Simulation summary

Mg₁₁BeSi₁₂As₂₄ [P1]
functional: r2SCANh
total magnetic moment per atom: 0.00 μB per atom

Tc₆Ni₃Pd₅ [P6̄]
functional: DFT-r2SCAN
total magnetic moment per atom: 0.00 μB per atom

Sr4HfTi2O10 [Cmce]
functional: DFT-HSE06
total magnetic moment per atom: 0.00 μB per atom

ordered Cd₀.₂₅Zn₀.₇₅O [P4̄3m]
functional: DFT-HSE06
total magnetic moment per atom: 0.00 μB per atom

Li₄MgN₂ [P6₃mc]
functional: DFT-r2SCAN
total magnetic moment per atom: 0.00 μB per atom

Rb₂SiSb₂ [Ibam]
functional: r2SCAN+rVV10
total magnetic moment per atom: 0.00 μB per atom

BaB₅C₂N₂H₃ [Cm]
functional: DFT-r2SCAN
total magnetic moment per atom: 0.00 μB per atom

Mg₆Ti₉N₁₆ [Cmcm]
functional: DFT-r2SCAN
total magnetic moment per atom: 0.00 μB per atom

NaLiMg4Ga2Te8 [P-42m]
functional: r2SCAN+rVV10
total magnetic moment per atom: 0.00 μB per atom

MgNiGa₂ [Cmcm]
functional: DFT-r2SCAN
total magnetic moment per atom: 0.00 μB per atom

Cs₂Sr₂Ta₃O₁₀ [I4/mmm]
functional: r2SCAN+rVV10
total magnetic moment per atom: 0.00 μB per atom

ErGa [Cmcm]
functional: DFT-r2SCAN
remark: 4f moments left out
total magnetic moment per atom: 0.11 μB per atom